According to PET-OMAD-S (machine-learned potential), Ga4As3Sb (P-43m, cubic) has a cell volume per atom of 24.1 Å3/atom.